With PBE+D3, we obtain for CuPb4Se4S4 in R3m, no. 160 (remark: doubtful: it includes the strain energy of another functional's geometry) a ΔHf of -0.15 eV per atom.